Calculated properties

wurtzite-stannite Cu2ZnGeS4 (Pmn21), self-trapped electron / DFT-r2SCAN (remark: no self-trapped carrier was found) / trapping energy 0.00 eV
SrCa2Se3 (P-3m1, #164), hole self-trapping / r²SCAN+rVV10 (remark: no self-trapped carrier was found) / trapping energy 0.00 eV
Al2Si2O7 (C2/c, #15), electron trapped by its own lattice distortion / DFT-r2SCAN / trapping energy 0.02 eV / depth of the level below the bottom of the conduction band 3.08 eV / energy cost of the lattice distortion 3.06 eV
C18H32CdN6O8 (C2, #5), electron trapped by its own lattice distortion / r²SCAN+rVV10 / trapping energy 1.21 eV / depth of the level below the bottom of the conduction band 3.75 eV / energy cost of the lattice distortion 2.54 eV
Al4TiO8 (C2/m, #12), electron trapped by its own lattice distortion / DFT-r2SCAN / trapping energy 0.65 eV / depth of the level below the bottom of the conduction band 1.51 eV / energy cost of the lattice distortion 0.86 eV
CsYCdSe3 (Cmcm, #63), electron trapped by its own lattice distortion / r²SCAN+rVV10 (remark: no self-trapped carrier was found) / trapping energy 0.00 eV
Na8Ga2O7 (P21/c, #14), electron trapped by its own lattice distortion / DFT-r2SCAN (remark: no self-trapped carrier was found) / trapping energy 0.00 eV
CsOH (Pnma, #62), electron trapped by its own lattice distortion / DFT-r2SCAN (remark: no self-trapped carrier was found) / trapping energy 0.00 eV
cubic SrTiO3 (Pm-3m, #221), hole self-trapping / DFT-r2SCAN (remark: The perfect crystal gains by a distortion that a defect or a carrier set off in another calculation, so it is probably unstable at 0 K, and these numbers are for the undistorted form) / trapping energy 0.15 eV / level energy relative to the VBM (E − E_VBM) 0.88 eV / energy cost of the lattice distortion 0.73 eV / hopping energy barrier E_hop 0.05 eV
Bi6TeO12 (R-3), self-trapped hole / r²SCAN+rVV10 / trapping energy 0.26 eV / level energy relative to the VBM (E − E_VBM) 0.89 eV / energy cost of the lattice distortion 0.63 eV
CoPSe (Pbca, #61), hole self-trapping / DFT-r2SCAN (remark: no self-trapped carrier was found) / trapping energy 0.00 eV
Cu2CdSiTe2S2 (Fmm2), self-trapped hole / DFT-r2SCAN (remark: no self-trapped carrier was found) / trapping energy 0.00 eV